Computed values

[r2SCAN] monoclinic zirconia (110), 10.9 Å thick: electron affinity = 1.87 eV [experiment: ZrO2 (phase not stated): electron affinity 2.4 eV]
[PBEsol] Sc2C3N6 (space group No. 155): formation energy = -0.76 eV per atom
[PBEsol] Ag3Zn6Ga2BO12 (space group I222): energy of mixing from AgZn2BO4 and AgZn2GaO4 in the I-42m structure = 6.818 meV/atom
[N12] c-silicon (311), H-terminated 16.4 Å slab: surface energy relative to the bulk and H2 molecules = 0.508 J/m²
[PBEsol] Au4CuGa (space group Cmmm): volume = 15.7 Å³ per atom
[HSE06] Sc6AsP2Sb3 (space group C2/m), neutral O interstitial, 36-atom cell, from the pure elements (remark: doubtful: it includes the strain energy of another functional's geometry): formation energy = -1.57 eV
[HSE06] ScAg3As2O8 (space group No. 12) (remark: doubtful: two programs disagree under PBEsol): calculated band gap = 2.68 eV
[PET-MAD-S 1.6 (machine-learned potential)] Au14CuIn (space group No. 38), neutral gold vacancy (V_Au) (site 1 of 7), 32-atom supercell, elemental reference states: formation energy = 0.47 eV